Simulation summary

Calculations on Zn3BaO4 (#13) with r2SCAN+rVV10 yield an enthalpy of formation of -1.91 eV per atom.

Calculations on Sn3Ti7O20 (#65) with DFT-r2SCAN yield an enthalpy of formation of -2.85 eV per atom.

With DFT-r2SCAN, we obtain for Ru15RhSi16H (I4mm) (no spin) an enthalpy of formation of -0.56 eV per atom.

With DFT-r2SCAN, we obtain for aluminum (#164) (without spin polarization) an enthalpy of formation of 0.10 eV per atom.

Calculations on FeB-type TiSi (Pnma) with DFT-r2SCAN yield an enthalpy of formation of -0.80 eV per atom. Experimentally, it has a formation enthalpy of -159 kJ/mol.

With DFT-r2SCAN, we obtain for Au5Ag6Pt19B4 (#8) an enthalpy of formation of -0.13 eV per atom.

Calculations on basic ferric sulfate (#2) with r2SCAN+U+rVV10 yield an enthalpy of formation of -1.53 eV per atom.

Calculations on Y7CaSi8Te24 (#146) with DFT-r2SCAN yield an enthalpy of formation of -0.89 eV per atom.